First-principles data

BLYP predicts that Bi2 Ge1 In2 (C2/m, #12) (remark: doubtful: it includes the strain energy of another functional's geometry) has a heat of formation of 0.3 eV per atom.

revM06 gives Ga1 In3 S3 Te1 (Pm, #6) a theoretical energy band gap of 3.1 eV.

HSE predicts that Ga1 Li2 Mg2 O6 Tl1 (C2, #5) has a heat of formation of -1.9 eV per atom.

SevenNet-l3i5 (machine-learned potential) gives Al1 Co1 Nb1 Ni1 (F-43m, #216) (+2% uniaxial strain along [111]) (remark: without LO-TO splitting) a top zone-centre optical mode of 261 1/cm.

r2SCAN+D3(BJ)-ATM predicts that Ba1 O1 (P63mc, #186) has an atomic volume of 24 Å3/atom.

GGA-PBEsol gives CaMg2Sb2 (C2/m) a bulk modulus of 43 GPa.

r²SCAN predicts that Co4 Ge3 Ti1 (I4/mmm, #139) has a density of states within about 0.2 eV of the Fermi energy of 0.246 states/eV per atom, a degree of spin polarisation around EF of 72.86 % and a largest single-site spin moment (m_max) of 1.082 Bohr magnetons.

GGA-PBEsol gives Cu3 Ga2 O6 Sc1 (C2/m, #12) (remark: doubtful: it relaxed to a cell whose proportions differ from the given one's by over 8%) a heat of formation of -1.7 eV per atom.